Simulation summary

Calculations on cubic Au3Bi (Fm-3m) with PBEsol (remark: without LO-TO splitting) yield a highest optical phonon frequency at Γ of 85 cm⁻¹.
With HSEsol, we obtain for a 2D form of ordered SbBrCl0.5I1.5 a computed direct gap E_g,dir of 3.135 eV.
Calculations on hexagonal LuGaO3 (P63/mmc) with PBE yield a V/N of 12.4 Å3/atom.
With PBEsol, we obtain for tetragonal ordered Ba0.5Sr0.5TiO3 (P4/mmm) (+0.75% (100) biaxial strain) a strain energy of 1.443 meV per atom and a half-trace of the in-plane stress tensor (compression negative) of 2.623 GPa.